Task: estimate the r²SCAN result for Th₃Ga₂S₂ (space group #166).
Answer: volume 23.1 Å³ per atom

Task: estimate the HSE result for Al(AsF₆)F₂ (space group #12).
Answer: theoretical band gap 7.46 eV

Task: estimate the HSEsol result for CsBe(SO₄)F (space group #198).
Answer: net moment 0.00 μB per atom

Q: What does r²SCAN give for a (021) slab of Mn₂IrPt (space group #65)?
A: The surface energy is 2.06 J/m².

Q: What does HSE give for InOsO₄ (space group #109)?
A: The theoretical band gap is 1.69 eV.

Task: estimate the HSE result for B₃N₃I₂ (space group #7).
Answer: theoretical band gap 1.55 eV

Task: estimate the r2SCAN+U result for Li₂Mn₄FeAlO₈ (space group #9).
Answer: gain of the lowest order found, collinear or not, over the try's own 10.0 meV per magnetic atom, gain of a non-collinear order with the crystal held 9.8 meV per magnetic atom, angle between the nearest spins that lie on no one line 114 °, gain of a non-collinear order over the lowest collinear one 10.0 meV per magnetic atom, gain of a non-coplanar order over the lowest flat or collinear one 0.9 meV per magnetic atom and lead of the lowest order, collinear or not, over parallel spins 149 meV per magnetic atom

Task: estimate the r²SCAN result for CoPd₆PtSi₄ (space group #189) (remark: the magnetic order is undecided).
Answer: net moment 0.04 μB per atom

Q: What does r²SCAN give for Hf2Zr2CN3 (space group R-3m)?
A: The energy of formation is -1.75 eV per atom.

Task: estimate the r²SCAN result for K₉Sr₂Si₃O₁₂(NO₃) (space group #146).
Answer: volume 17.3 Å³ per atom

Q: What does r²SCAN give for Cr₂ZnGe (space group #4) (no spin)?
A: The energy of formation is 0.30 eV per atom.

Q: What does r2SCAN+rVV10 give for a (116) slab of Zr₃Co₂Pd₂In₂Sb (space group #119)?
A: The surface energy is 1.86 J/m².